crystal	case	theory	remark	result
gas-phase reaction SnH3Cl → SnH2 + HCl	-	PBE0-D3(BJ)	not checked against measurements	heat of reaction at 298 K (ΔH, negative if exothermic) 166.2 kJ/mol; entropy of reaction at 298 K and 1 bar 140 J/(mol K)
zinc blende GaN doped with 16.7% Lu on the cation sites	relaxed lattice parameters and positions (zero stress), one Ga$_{40}$Lu$_{8}$N$_{48}$ SQS, no configurational averaging	PBEsol	not checked against measurements	energy above the wurtzite phase 34.6 meV per formula unit
amorphous indium gallium zinc oxide with an atomic ratio of In:Ga:Zn = 2:1:1	Zn atom (bonded to 4 O at 1.88 to 2.06 Å) (the lower in coupling of 2 such), undefected host, quenched structure no. 3	r2SCAN	such values missed their lab check; a learned potential made the glass	C_Q(⁶⁷Zn) 20.1 MHz; electric field gradient asymmetry parameter 0.56
surface reaction CH$_{3}$CH* + O* ⟶ CH$_{3}$C* + OH* on the Mo(321) slab	-	RPBE//rev-vdW-DF2	-	transition-state energy relative to the separately adsorbed reactants 1.08 eV
reaction Zr(N(CH3)2)* + H* → Zr* + HN(CH3)2* on Si-terminated ZrSi2(021) (axes c < a < b)	-	optB88-vdW//rev-vdW-DF2	this method puts whole depositions too far uphill	surface reaction energy ΔE, each adsorbate in its own cell 1.07 eV
H atom elimination from BiH$_{3}$ upon gas-phase electron capture to leave the BiH$_{2}$⁻ anion	-	CCSD(T)//ωB97X-D3(BJ)	not checked against measurements	E$_{th}$ (thermochemical, 0 K) 1.17 eV
interstitial H near the interface of SiO2 on Si(001) under 1.5% biaxial tension	8.2 Å into the Si from interface 1, bonded to 2 Si at charge +1, bonded to 1 Si at charge -1	HSE06	one site in one model	total spin magnetization in charge state +1 0.00 Bohr magnetons; d(H–Si), shortest bond of the H atom, q = +1 1.597 Å; IAO partial charge on H (charge state +1) -0.14 e
an isolated pair of neutral S and Ir atoms	lowest electronic state found, spin-unrestricted	scalar-relativistic r²SCAN	-	⟨S²⟩(R = 0.7 Å) 0.76; ⟨S²⟩(R = 0.8 Å) 0.75; ⟨S²⟩(R = 0.9 Å) 3.76; ⟨S²⟩(R = 1 Å) 3.76; ⟨S²⟩(R = 1.1 Å) 3.76; ⟨S²⟩(R = 1.2 Å) 0.76
the gas-phase reaction Mo(NtBu)2(StBu)2 + SiH4 → Mo(NtBu)2H(StBu) + SiH3(StBu)	-	transition-state theory on ωB97M-V//PBE0-D3(BJ)	not checked against measurements	log10 of the rate per molecule in s⁻¹ at a co-reactant partial pressure of 100 Pa and 200 °C -8.2; log10 of the rate per molecule in s⁻¹ at a co-reactant partial pressure of 100 Pa and 300 °C -6.3; log10 of the rate per molecule in s⁻¹ at a co-reactant partial pressure of 100 Pa and 400 °C -5.0
oxygen interstitial defect in amorphous In-Ga-Zn oxide of metal composition In:Ga:Zn = 10:1:1	where, in charge state 0, a peroxide bond joins an O with 2.13 and 2.20 Å bonds to In and an O with 2.14, 2.29 and 2.47 Å bonds to In	HSE06	a learned potential made the glass; not checked against measurements, and a related check on crystals missed; the RPA puts such levels lower in energy; one site in one model	charge-state transition level (0/2−) under the CBM 0.75 eV
otherwise bare Si(001)-(2×1)	reaction AsH2* → AsH* + H* (decomposition of an adsorbed fragment; the group's H moves to a surface Si atom that is two bonds from its site, and its As atom bonds to a surface Si atom that is two bonds from its site) at the two atoms of one dimer (Si-AsH2 and Si-H), 2.36 nm² surface cell	HSE06-D3(BJ)//r²SCAN+rVV10	r2SCAN+rVV10 missed its lab check on barriers; a bare dimer is flat rather than buckled in some state; a spin crossing wasn't calculated; its electronic state is in doubt	reverse barrier 1.42 eV
gas-phase reaction Si(NHiPr)(NMe2)3 → SiH(NMe2)3 + HN=CMe2	-	transition-state theory on CCSD(T)//PBE0-D3(BJ)	not checked against measurements	log10 k$_{uni}$ (s⁻¹) in the high-pressure limit at 200 °C -21.8; log10 k$_{uni}$ (s⁻¹) in the high-pressure limit at 300 °C -15.7; log10 k$_{uni}$ (s⁻¹) in the high-pressure limit at 400 °C -11.5
zinc-blende gallium phosphide	H$_{\mathrm{i}}$, charge 0, spin 1/2, about C3v symmetry, nucleus: H with 1 P at 1.50 Å, part of the defect, 4.13 Å from the atom with the most spin	DD-PBE0 on HSE06 geometries	this charge is never the stable one	isotropic ¹H HFCC a$_{iso}$ 381 MHz; axial component b of the ¹H hyperfine tensor (with A∥ = a + 2b) 0.89 MHz; site spin magnetisation (Voronoi-cell integration) 0.191 electrons
N impurity at the Sigma 11 (113) symmetric tilt boundary about [1$\bar{1}$0] in fcc Ir	energetically preferred site, 0.86 nm² of boundary area per solute atom	r2SCAN	-	d$_{min}$(N-Ir) at the N solute 1.95 Å; Bader charge on the N solute atom -0.99 e; V$_{Voronoi}$ of the N solute 10.0 Å3
amorphous indium gallium zinc oxide with an atomic ratio of In:Ga:Zn = 1:3:2	In atom (bonded to 6 O; 3.20 Å from the defect) at interstitial H (charge -1; as H on metal; nearest metals Zn at 1.8 Å, In at 1.9 Å, Ga at 2.7 Å, In at 3.2 Å and Ga at 3.2 Å)	LAK on r²SCAN geometries	such values missed their lab check, which had only other elements; a learned potential made the glass; usually not the lowest form at this charge	nuclear quadrupole interaction constant C_Q(¹¹⁵In) -240 MHz
C_Mo defect 4.1 Å beneath the Si-terminated (110) surface of Mo$_{3}$Si	C does not stay on-site when relaxed	rev-vdW-DF2	this method missed its lab check on pure metals	energy cost of replacing one molybdenum atom by carbon, relative to gaseous CH$_{4}$ less 2 H$_{2}$ and to solid molybdenum 4.04 eV
amorphous InGaZnO4 of low density (4.75 g/cm³)	Zn atom (bonded to 4 O; 2.34 Å from the defect) at interstitial H (charge -1; as a hydroxyl; nearest metals Zn at 2.3 Å, In at 2.6 Å, In at 2.7 Å, In at 2.8 Å and Ga at 2.9 Å)	r2SCAN	such values missed their lab check; a learned potential made the glass; metals trap two of the electrons, and in HSE06 such forms are almost never as stable as charge +1; includes a lasting rearrangement of the glass	C_Q(⁶⁷Zn) 23.4 MHz; electric field gradient asymmetry parameter 0.43
gas-phase reaction Zr(NHiPr)(NMe2)3 → Zr(NMe2)3 + NHiPr	-	a collision-limit estimate on ωB97M-V//PBE0-D3(BJ)	not checked against measurements	upper-limit estimate of log10(k$_{∞}$ / s⁻¹) at T = 200 °C -24.1; upper-limit estimate of log10(k$_{∞}$ / s⁻¹) at T = 300 °C -16.4; upper-limit estimate of log10(k$_{∞}$ / s⁻¹) at T = 400 °C -11.0
single-layer ZrS$_{2}$ stacked on single-layer GaSe in the parallel AbbA CaB arrangement	stacking written from the bottom layer up, anion sites capitalized, lattice mismatch fully accommodated by strain	optB86b-vdW	not checked against measurements; sensitive to the choice of valence shells	total-energy difference E$_{tot}$ − E$_{tot}$(AbbA BcA) 14.64 meV per unit cell; interlayer spacing d (between the facing atomic planes) 3.141 Å
neutral Li atom interacting with a neutral Sc atom in vacuum	zero of energy at infinitely separated atoms, lowest electronic state obtained	scalar-relativistic ωB97M-V	not checked against measurements	E$_{int}$ at R = 2.2 Å 0.217 eV; E$_{int}$ at R = 2.4 Å 0.016 eV
gaseous InMe(NHMe)⁻	singlet, anion of: methyl(methylamido)indium	ωB97X-D3(BJ)	-	centre-to-ligand In–C distance 2.289 Å; In–N distance 2.138 Å; C–In–N angle 92 degrees
aqueous half-reaction [MoO2Cl2(OH)(H2O)]⁻ + H⁺ + e⁻ ⇌ [MoOCl2(OH)2(H2O)]⁻	-	r²SCAN-D4/SMD//B3LYP-D4 with no outer waters	the same calculation in ωB97M-V/SMD missed its lab check; the method's mean absolute error on like measurements is 0.26 V	E° vs SHE 0.03 V
gas-phase dissociative ionization e⁻ + RuCp(SiH3)(CO) → RuCp(SiH3)⁺ (rearranged) + CO + 2 e⁻	-	r²SCAN-D4//ωB97X-D3(BJ)	not checked against measurements	E$_{th}$ (thermochemical, 0 K) 9.50 eV
7 at.% F-doped silica glass (SiOF) modeled as Si$_{36}$F$_{8}$O$_{68}$	reaction Si-O + NH3 → Si-NH2 + H-O of one molecule with one Si-O bond, one bond selected for low TS and product energies, r = 1.63 Å, CN(attacked Si) = 4 O, CN(leaving O) = 2 Si, angle at the leaving atom 123°	r²SCAN+rVV10	not checked against measurements; the glass is a bond-switching model; other bonds change too	ΔE(free molecule + empty glass → pre-reaction complex) -0.47 eV
CCHC adsorbed on Rh(111) precovered with 2.0 CN per nm²	1.01 nm² cell	r²SCAN+rVV10//rev-vdW-DF2	the same calculation in rev-vdW-DF2 missed its lab check on clean surfaces; the slab's lower magnetic state isn't used	energy of formation from CH$_{4}$(g) and H$_{2}$(g) 4.33 eV; ΔΔE_ads vs. clean surface (positive = weaker binding) 0.18 eV
gas-phase dissociative ionization e⁻ + AlMe3(SMe2) → AlMe3⁺ + Me2S + 2 e⁻	-	r²SCAN-D4//ωB97X-D3(BJ)	not checked against measurements	E$_{th}$ (thermochemical, 0 K) 9.42 eV
the gas-phase dissociative electron attachment e⁻ + SnF(dmamp) → SnF + dmamp⁻	dmamp: 1-dimethylamino-2-methyl-2-propoxo	B2GP-PLYP-D3(BJ)//ωB97X-D3(BJ)	not checked against measurements	E$_{th}$ (thermochemical, 0 K) 2.51 eV
acid dissociation [Sb(C$_{2}$H$_{4}$NO$_{2}$)(OH)$_{2}$(H$_{2}$O)] ⇌ [Sb(C$_{2}$H$_{4}$NO$_{2}$)(OH)$_{3}$]⁻ + H⁺ in water	ligand, in any protonation state: glycinate	r²SCAN-D4/SMD//B3LYP-D4 with no outer waters and a literature proton hydration energy	the same calculation in ωB97M-V/SMD missed its lab check; the method's mean absolute error on like measurements is 4.0 log units	acidity constant pK_a at 25 °C 8.9
gas-phase dissociation c-C4F7 → c-C4F6 + F	parent molecule: heptafluorocyclobutyl radical	B2GP-PLYP-D3(BJ)//ωB97X-D3(BJ)	not checked against measurements	bond dissociation energy (BDE) at 0 K 2.18 eV
gas-phase dissociative electron attachment e⁻ + TiCl3(OPh) → TiCl3⁻ + OPh	-	B2GP-PLYP-D3(BJ)//ωB97X-D3(BJ)	not checked against measurements; spin-contaminated	E$_{th}$ (thermochemical, 0 K) 1.70 eV
Ru(0001) (clean surface)	N atom (in C6H18N3Si; bonded to 2 C and Si, and to Ru of the surface; one of 2 alike) of reacted SiH(NMe2)3 (split into C6H18N3Si (on Ru) and H (on Ru)), at a coverage of 0.99/nm²	r²SCAN ΔSCF on r²SCAN+rVV10 geometries	not checked against measurements; other products may be lower	N 1s binding energy shift with respect to N bound to 2 C and one Si in gaseous tris(dimethylamino)silane after addition of the adsorbate-free substrate's work function 0.34 eV; initial-state part of the N 1s shift (relative to N bonded to 2 C and Si in gaseous SiH(NMe2)3, after adding the adsorbate-free surface's work function) 2.99 eV; final-state (screening) part of the N 1s shift (relative to N bonded to 2 C and Si in gaseous SiH(NMe2)3, after adding the adsorbate-free surface's work function) -2.65 eV
amorphous InZnO_x (In/Zn = 1/1)	O atom (neighbours Zn at 2.04 Å (which has 5 O), In at 2.06 Å (5 O), In at 2.09 Å (5 O), Zn at 2.10 Å (5 O)), undefected host, quenched structure no. 4, broadening width 1 eV, energies corrected to reproduce the experimental peak in ZnO	LAK with a full core hole on r²SCAN geometries	such values missed their lab check; a learned potential made the glass	O K-edge absorption onset at a cross section of 0.25 Mb 531.69 eV; center of mass of the O K-edge XAS spectrum between 528 and 548 eV 538.46 eV; X-ray absorption peak energy E$_{p}$ (O K edge, 1st of 3 peaks) 535.4 eV; E$_{peak}$ (O K-edge XAS, 2nd of 3 peaks) 538.9 eV; E$_{peak}$ (O K-edge absorption, peak 3 of 3) 541.9 eV